{"compound": "lutetium oxybromide", "space_group": "R-3m, #166", "method": "r²SCAN+rVV10", "enthalpy of formation [eV/atom]": -3.2}
{"compound": "VNaCs2F6", "space_group": "C2/m, #12", "method": "r²SCAN+U", "net magnetization [μB/atom]": 0.2}